BaAl2Te4 (P4/nbm), Ba vacancy, in the growth that favours it most by r²SCAN+rVV10 with HSE06 band edges -> formation energy with Fermi level in mid gap 0.87 eV
perovskite BiRhO₃(010) slab, outermost layer half a layer of BiO, subsurface O by r2SCAN -> empty surface states below conduction bottom 0.54 eV, tensile surface stress averaged over directions 1.9 N/m
monoclinic HfO₂, V_O–C_O by PBE0 (remark: at or just beyond a band edge in HSE06) -> transition level above valence band (-2/-3) 6.24 eV, transition level below conduction band (-2/-3) 0.21 eV
Mg₆SeS₅ (C2/m, no. 12), Mgᵢ center, at the chemical potential limit most favorable to the defect by r²SCAN with HSE06 band edges (remark: further charges may be stable) -> formation energy with Fermi level at valence band top (charge +2) -1.76 eV, formation energy with Fermi level at valence band top (charge +1) 1.23 eV
LaCuTeS (P2₁/c, no. 14), Cu_La center, at the chemical potential limit most favorable to the defect by r²SCAN with HSE06 band edges (remark: further charges may be stable) -> formation energy with Fermi level at valence band top (charge -1) 2.05 eV, formation energy with Fermi level at valence band top (charge -2) 2.12 eV
CsErZnSe₃ (Cmcm, no. 63), electron self-trapping by r²SCAN+rVV10 (remark: no self-trapped carrier was found) -> trapping energy 0.00 eV
1T-ZrS2 (P-3m1), S vacancy, in the growth that favours it most by r²SCAN+rVV10 with HSE06 band edges (remark: further charges may be stable) -> formation energy with Fermi level in mid gap 1.00 eV
InGa₂N₃ (Cmc2₁, no. 36), Nᵢ center, in equilibrium with the competing phases the host would decompose into by r²SCAN with HSE06 band edges (remark: further charges may be stable) -> formation energy with Fermi level in mid gap 3.53 eV